- the reaction CH2NH* → CH2* + NH* on N/Ti-terminated TiN(100): RPBE//rev-vdW-DF2 (remark: not checked against measurements) energy of reaction with all species adsorbed separately 1.21 eV
- dissociation of adsorbed CH3CH into adsorbed CH3C and H on Pt(111): RPBE//rev-vdW-DF2 (remark: not checked against measurements) energy of reaction with all species adsorbed separately -0.77 eV